DD-PBE0 run on amorphous indium gallium zinc oxide (In:Ga:Zn = 5:1:6 in atomic ratio) with interstitial hydrogen (remark: a learned potential made the glass; the activation energy is too high, to judge by measurements) finished: standard deviation over samples of the long-range migration barrier from the deepest site (charge +1) = 0.08 eV
DD-PBE0 run on interstitial H in amorphous In-Ga oxide (In:Ga = 1:5) (remark: a learned potential made the glass; the activation energy is too high, to judge by measurements) finished: standard deviation over samples of the long-range migration barrier from the deepest site (charge +1) = 0.16 eV
HISS run on amorphous indium gallium zinc oxide (In:Ga:Zn = 4:1:1 in atomic ratio) with interstitial hydrogen (remark: a learned potential made the glass; the activation energy is too high, to judge by measurements) finished: standard deviation over samples of the long-range migration barrier from the deepest site (charge +1) = 0.28 eV
HISS run on amorphous indium gallium zinc oxide (In:Ga:Zn = 3:1:2 in atomic ratio) with interstitial hydrogen (remark: a learned potential made the glass; the activation energy is too high, to judge by measurements) finished: standard deviation over samples of the long-range migration barrier from the deepest site (charge +1) = 0.16 eV
HISS run on oxygen vacancy in amorphous indium–gallium–zinc oxide (In:Ga:Zn atomic ratio 2:1:3) (remark: a learned potential made the glass; not checked against measurements) finished: standard deviation over samples of the long-range migration barrier from the deepest site (charge +2) = 0.32 eV
HISS run on an O vacancy in amorphous In-Ga-Zn oxide (In:Ga:Zn = 1:1:4) (remark: a learned potential made the glass; not checked against measurements) finished: standard deviation over samples of the long-range migration barrier from the deepest site (charge +2) = 0.15 eV
r²SCAN run on amorphous indium gallium zinc oxide (In:Ga:Zn = 1:2:1 in atomic ratio) with interstitial hydrogen (remark: a learned potential made the glass; the activation energy is too high, to judge by measurements) finished: standard deviation over samples of the long-range migration barrier from the deepest site (charge +1) = 0.18 eV
HSE06 (relaxed in HSE06) run on an O vacancy in amorphous InGaZnO4 (cooled at 270 K/ps) (remark: a learned potential made the glass; not checked against measurements) finished: standard deviation over samples of the long-range migration barrier from the deepest site (charge +2) = 0.29 eV
HSE run on oxygen vacancy in amorphous indium–gallium–zinc oxide (In:Ga:Zn atomic ratio 2:1:2) (remark: a learned potential made the glass; not checked against measurements) finished: standard deviation over samples of the long-range migration barrier from the deepest site (charge +2) = 0.13 eV
HISS run on V_O in a-In-Ga-O (In:Ga = 1:1) (remark: a learned potential made the glass; not checked against measurements) finished: standard deviation over samples of the long-range migration barrier from the deepest site (charge +2) = 0.34 eV
HISS run on H_i defect in amorphous In-Zn oxide, cation ratio In:Zn = 1:5 (remark: a learned potential made the glass; the activation energy is too high, to judge by measurements) finished: standard deviation over samples of the long-range migration barrier from the deepest site (charge +1) = 0.14 eV
HSE run on V_O in a-In-Zn-O (In:Zn = 1:3) (remark: a learned potential made the glass; not checked against measurements) finished: standard deviation over samples of the long-range migration barrier from the deepest site (charge +2) = 0.23 eV